Computed values

Crystal  Case  Functional  Remark  Change in adsorption energy from the clean surface (positive if weaker) [eV]
N2H4 adsorbed on the Ru(0001) surface precovered with 5.9 × 10^14 O atoms/cm²  in-plane cell area 1.02 nm²  rev-vdW-DF2  this method missed its lab check on clean surfaces  -0.12